elementary step Ta(NH3)F3* → Ta(NH3)F2* + F* on the N-terminated (10-11) surface of ε-phase TaN / harmonic transition-state theory on RPBE//rev-vdW-DF2 (remark: the barrier may be too low, as DFT didn't follow the whole path) / log10 of the forward rate constant in s⁻¹ (200 °C) 13.0 / log10 of the forward rate constant in s⁻¹ (300 °C) 13.1 / log10 of the forward rate constant in s⁻¹ (400 °C) 13.1 / log10 of the backward rate constant in s⁻¹ (300 °C, per site at unit coverages) 5.4
reaction of adsorbed EtCp with adsorbed O to form cyclo[C(CHCH3)CHCHCHCH]* and OH* on the Ir(211) surface / harmonic transition-state theory on r2SCAN+rVV10//rev-vdW-DF2 (remark: the same calculation in rev-vdW-DF2 missed its lab check on barriers) / log10 of the forward rate constant in s⁻¹ (200 °C, per site at unit coverages) -4.3 / log10 of the forward rate constant in s⁻¹ (300 °C, per site at unit coverages) -1.3 / log10 of the forward rate constant in s⁻¹ (400 °C, per site at unit coverages) 0.8 / log10 of the backward rate constant in s⁻¹ (300 °C, per site at unit coverages) -4.5
the reaction Al(N(CH3)2)3* → Al(N(CH3)2)2* + N(CH3)2* on Al/Rh-terminated RhAl(110) precovered with 12.4 F per nm², 1.77 nm² cell / harmonic transition-state theory on optB88-vdW//rev-vdW-DF2 (remark: the same calculation in rev-vdW-DF2 missed its lab check on clean surfaces' barriers; the surface itself rearranges; the layer rearranges into a higher form than its reference, and a lower one may exist; an adsorbed state may be short-lived; the layer has a lower arrangement that the search missed; the layer rearranges into a lower form than its reference; may include a further rebuilding of the surface; may be too fast, as any rise to the separated fragments isn't counted) / log10 of the forward rate constant in s⁻¹ (200 °C) 8.8 / log10 of the forward rate constant in s⁻¹ (300 °C) 9.4 / log10 of the forward rate constant in s⁻¹ (400 °C) 9.8
bond scission in MoO2(NH3)* to give MoO2* and NH3* on a β-Mo2N(001) slab terminated by Mo and N atoms / harmonic transition-state theory on r2SCAN+rVV10//rev-vdW-DF2 (remark: the same calculation in rev-vdW-DF2 missed its lab check on barriers) / log10 of the forward rate constant in s⁻¹ (200 °C) 5.8 / log10 of the forward rate constant in s⁻¹ (300 °C) 7.1 / log10 of the forward rate constant in s⁻¹ (400 °C) 7.9
the reaction SiF* + H* → HF* + Si* on Si-terminated IrSi(011) (axes b < a < c) / harmonic transition-state theory on rev-vdW-DF2 (remark: this method missed its lab check on barriers) / log10 of the forward rate constant in s⁻¹ (200 °C, per site at unit coverages) -5.2 / log10 of the forward rate constant in s⁻¹ (300 °C, per site at unit coverages) -2.1 / log10 of the forward rate constant in s⁻¹ (400 °C, per site at unit coverages) 0.1 / log10 of the backward rate constant in s⁻¹ (300 °C, per site at unit coverages) 9.7
the reaction [CH3][N]1[Si]2[N]([CH3])[C]12[CH3]* → cyclo[C(CH3)N(CH3)SiN(CH3)]* on Ru(10-11) / harmonic transition-state theory on optB88-vdW//rev-vdW-DF2 (remark: the same calculation in rev-vdW-DF2 missed its lab check on barriers; a bond is so stretched that an adsorbate may be little more than its pieces; the barrier may be far too high, as the path may not begin at the reactant's lowest pose; further bonds break past the saddle) / log10 of the forward rate constant in s⁻¹ (200 °C) 7.4 / log10 of the forward rate constant in s⁻¹ (300 °C) 8.5 / log10 of the forward rate constant in s⁻¹ (400 °C) 9.3
bond scission of adsorbed CH3NCH2 that gives CH2NCH2* and H* on copper (111) / harmonic transition-state theory on optB88-vdW//rev-vdW-DF2 (remark: the same calculation in rev-vdW-DF2 missed its lab check on barriers) / log10 of the forward rate constant in s⁻¹ (200 °C) 0.4 / log10 of the forward rate constant in s⁻¹ (300 °C) 2.4 / log10 of the forward rate constant in s⁻¹ (400 °C) 3.8 / log10 of the backward rate constant in s⁻¹ (300 °C, per site at unit coverages) 8.1 / log10 of the reaction probability per collision from the gas (300 °C) -7.3
Al(CH3)3* → Al(CH3)2* + CH3* on Mo(110) precovered with 7.1 F atoms/nm², 1.12 nm² cell / harmonic transition-state theory on RPBE//rev-vdW-DF2 (remark: the layer rearranges into a higher form than its reference, and a lower one may exist; no saddle, as the path falls straight to the products; may be too fast, as any rise to the separated fragments isn't counted; the reactant is unbound in this method, so this means little) / log10 of the forward rate constant in s⁻¹ (200 °C) 12.5 / log10 of the forward rate constant in s⁻¹ (300 °C) 12.7 / log10 of the forward rate constant in s⁻¹ (400 °C) 12.8
elementary step cyclo[C(CHCH)CHCHCHCH]* → cyclo[C(CCH)CHCHCHCH]* + H* on the Al/Co-terminated CoAl(110) surface / harmonic transition-state theory on rev-vdW-DF2 (remark: this method missed its lab check on barriers) / log10 of the forward rate constant in s⁻¹ (200 °C) 6.9 / log10 of the forward rate constant in s⁻¹ (300 °C) 8.0 / log10 of the forward rate constant in s⁻¹ (400 °C) 8.8 / log10 of the backward rate constant in s⁻¹ (300 °C, per site at unit coverages) 3.5
reaction Al(acac)(CH3)* → Al(CH3)* + acac* on Rh(111), acac: acetylacetonate / harmonic transition-state theory on rev-vdW-DF2 (remark: this method missed its lab check on barriers) / log10 of the forward rate constant in s⁻¹ (200 °C) 0.4 / log10 of the forward rate constant in s⁻¹ (300 °C) 2.8 / log10 of the forward rate constant in s⁻¹ (400 °C) 4.4 / log10 of the backward rate constant in s⁻¹ (300 °C, per site at unit coverages) 10.5
reaction Ru(dmbd)(CO)2* → Ru(CO)2* + dmbd* on Ru/Si-terminated CsCl-type RuSi(110), dmbd: 2,3-dimethylbutadiene / harmonic transition-state theory on rev-vdW-DF2 (remark: this method missed its lab check on barriers; the saddle has no imaginary mode on a rigid slab) / log10 of the forward rate constant in s⁻¹ (200 °C) 1.8 / log10 of the forward rate constant in s⁻¹ (300 °C) 3.7 / log10 of the forward rate constant in s⁻¹ (400 °C) 5.1 / log10 of the backward rate constant in s⁻¹ (300 °C, per site at unit coverages) 4.5
the reaction SiH3N(C(CH3)(NCH3))(CH3)* → Me-amd* + SiH3* on Ni/Si-terminated NiSi(111), Me-amd: N,N'-dimethylacetamidinate / harmonic transition-state theory on RPBE//rev-vdW-DF2 (remark: it probably has a faster way to split) / log10 of the forward rate constant in s⁻¹ (200 °C) 6.4 / log10 of the forward rate constant in s⁻¹ (300 °C) 7.7 / log10 of the forward rate constant in s⁻¹ (400 °C) 8.5 / log10 of the backward rate constant in s⁻¹ (300 °C, per site at unit coverages) -3.0 / log10 of the reaction probability per collision from the gas (300 °C) -10.4